[r²SCAN] LaGd2In3 in P4/mmm: density of states within about 0.2 eV of the Fermi energy = 0.620 states/eV per atom, spin polarization ratio near the Fermi energy = 17.25 %, G_Hill = 30.18 GPa, isotropic Young's modulus in the Voigt–Reuss–Hill (VRH) scheme = 76.18 GPa, elastic stiffness constant C11 = 69.97 GPa, elastic stiffness constant C12 = 34.39 GPa
[DFT-LDA] Cu2CdSnSTe3 in Cm: density of states within about 0.2 eV of the Fermi energy = 0.058 states/eV per atom
[MS-B86bl] NiAg7 in Fm-3m: density of states within about 0.2 eV of the Fermi energy = 0.300 states/eV per atom
[r²SCAN] SrPdIn in C2/m: density of states within about 0.2 eV of the Fermi energy = 0.579 states/eV per atom, direction-averaged ω_p = 4.150 eV, orientation-averaged ρλ product = 16.49 10⁻¹⁶ Ω m²